Be-doped polar orthorhombic ZrO2 (Pca2₁) with Be on 3.12% of cation sites and charge-compensating vacancies on 1.56% of O sites, Zr31BeO63 SQS supercell, one configuration, matched to the polar phase's (001) plane at -2% biaxial strain, own lowest-energy orientation by r²SCAN+rVV10 -> average Bader charge of Be 1.75 e, average Bader charge of Zr 2.69 e, average Bader charge of O -1.35 e